First-principles data

DFT-r2SCAN gives HfRuCoZn in F-43m (on the lattice of HfRuCoAl) a DOS near EF (about ±0.2 eV) of 0.890 states/eV per atom, an average electron speed at the Fermi level of 3.092 10⁵ m/s, a spin polarisation near the Fermi level of -31.08 %, a largest atomic spin magnetic moment of 0.436 μB, a direction-averaged ωp of 4.427 eV and an orientation-averaged ρλ product of 9.641 10⁻¹⁶ Ω m².

DFT-HSE06 gives Zn2NF in I41/amd a computed min. direct gap of 1.852 eV.

r2SCAN+SOC gives TiAu4Al in Cmmm a DOS near EF (about ±0.2 eV) of 0.232 states/eV per atom.

PET-OMAD-S (machine-learned potential) predicts that ScNi5 in F-43m (+1.6% biaxial strain in the (111) plane) (remark: without LO-TO splitting) has an ω_max(Γ) of 399 1/cm.